Rb$_{2}$PtPo$_{2}$ (space group Immm) was studied in r2SCAN shifted to the HSE06 gap with spin–orbit coupling, where its direct-transition absorption coefficient α(589 nm) equals 20 per μm.

Within r2SCAN with spin–orbit coupling, CaMn$_{2}$O$_{4}$ (space group P$\bar{1}$) is found to have an orbital moment of Mn with magnetisation in the [1 0.47 −0.39] direction of -0.019 μ_B and an orbital moment of Mn with magnetisation in the [1 −0.66 0.82] direction of -0.002 μ_B.

Within r2SCAN+rVV10 with HSE06 band edges, PdS2 on InSe is found to have a band offset CBM(PdS$_{2}$) − CBM(InSe) of 0.108 eV.

Cr$_{2}$FeIrN (space group Pmm2) was studied in r2SCAN with spin–orbit coupling, where its orbital moment μ$_{L}$ of Ir for spins parallel to the c axis equals 0.048 μ_B, its orbital moment μ$_{L}$ of N for spins parallel to the c axis equals 0.001 μ_B, its Fe orbital magnetic moment (spin quantization axis along a) equals 0.048 μ_B, its Ir orbital magnetic moment (spin quantization axis along a) equals 0.027 μ_B and its N orbital magnetic moment (spin quantization axis along a) equals 0.002 μ_B.

Within HSE06, Cs$_{3}$Pb$_{2}$CuCl$_{9}$ (space group P$\bar{3}$m1) is found to have a largest magnitude of the magnetisation integrated over one Cu-centred atomic sphere of 0.66 μ_B.

AgScP$_{2}$O$_{7}$ (space group C2) was studied in r2SCAN, where its rms vibrational amplitude of P in the a direction at 298 K equals 0.067 Å, its rms vibrational amplitude of P in the b direction at 298 K equals 0.073 Å, its P c-axis RMS displacement at 298 K equals 0.067 Å, its rms vibrational amplitude of O in the a direction at 298 K equals 0.097 Å, its rms vibrational amplitude of O in the b direction at 298 K equals 0.094 Å and its O c-axis RMS displacement at 298 K equals 0.097 Å.

Co2Ni9Ir (space group P4/mmm) was studied in r2SCAN with spin–orbit coupling, where its magnetocrystalline anisotropy coefficient equals -2.09 MJ/m³ and its magnetocrystalline anisotropy (MCA) equals -0.16 meV per magnetic atom.

Within r2SCAN, Cs4IrO6 (space group R-3c) is found to have a spin-wave exchange stiffness D of 262 meV Å² and a micromagnetic exchange constant of 0.43 pJ/m.

the amorphous SiO$_{2}$/Ta$_{3}$Sc interface was studied in r2SCAN (remark: a learned potential made the glass; the effective work function missed its lab check), where its unrelaxed W$_{ad}$ equals 2.877 J/m2.

Within r2SCAN with spin–orbit coupling, RhPd$_{4}$Pt$_{5}$ (space group P4/mmm) is found to have an orbital moment μ$_{L}$ of Rh for spins parallel to the c axis of 0.048 μ_B and a μ$_{orb}$ of Rh (spins ∥ [110]) of 0.035 μ_B.

MgAl$_{2}$Te$_{3}$Se (space group P1) was studied in r2SCAN+rVV10, where its rms vibrational amplitude of Te in the a direction at 298 K equals 0.114 Å, its rms vibrational amplitude of Te in the b direction at 298 K equals 0.116 Å, its Te c-axis RMS displacement at 298 K equals 0.118 Å, its rms vibrational amplitude of Se in the a direction at 298 K equals 0.118 Å, its rms vibrational amplitude of Se in the b direction at 298 K equals 0.115 Å and its Se c-axis RMS displacement at 298 K equals 0.108 Å.

NbIrB$_{3}$ (space group Cmcm) was studied in r2SCAN, where its EFG tensor eigenvalue V$_{zz}$ for Ir equals -11.1 ×10²¹ V/m² and its EFG asymmetry parameter η at the Ir site equals 0.51.

HgIrCl$_{6}$ (space group C2) was studied in r2SCAN+rVV10, where its size of the spin moment per iridium atom with spin-orbit interaction included equals 0.06 μ_B and its net spin moment with SOC equals 0.11 μB per formula unit.

Within HSE06 with spin–orbit coupling, mobile holes (h⁺) in CaIrIn$_{4}$ (space group Pmma) is found to have a Seebeck coefficient α for a doping density of 1e+18/cm³ at 300 K of 2 uV/K and a Seebeck coefficient α for a doping density of 1e+19/cm³ at 300 K of 2 uV/K.

Within r2SCAN+rVV10 with HSE06 band edges, the cubic C (100)/cubic MgSe$_{2}$ (100) interface is found to have a band offset VBM(C) − VBM(MgSe$_{2}$) of -0.43 eV and a band offset CBM(C) − CBM(MgSe$_{2}$) of 2.25 eV.

Within r2SCAN, Ir-193 Moessbauer spectrometry of GeIrO$_{4}$ (space group Cmmm) is found to have a quadrupole splitting ΔE$_{Q}$ of Ir of -3.13 mm/s, an EFG tensor eigenvalue V$_{zz}$ for Ir of -20.0 ×10²¹ V/m² and an EFG asymmetry parameter η at the Ir site of 0.32.